Calculated properties

Crystal & System & Theory & Remark & Core-level F 1s binding energy (from the vacuum level of the adsorbate-free surface, calibrated to one measured line) [eV] \\
\hline
fluorinated (-111) face of monoclinic-phase HfO2 carrying 18.3 fluorine atoms per square nanometer & surface F atom (bonded to Hf; 0.5 Å below the adsorbate-free surface's top heavy atom) beside intact adsorbed dicobalt hexacarbonyl tert-butylacetylene, adsorbed at a surface density of 0.76 × 10¹⁴ per cm² & HSE06 ΔSCF on r2SCAN+rVV10 geometries & its lab check passed, but had no case like this; the surface is metastable, as it has a lower form; a bond of the surface opens; less sure, as electrons probably drifted into a level that the hole pulls down & 691.08 \\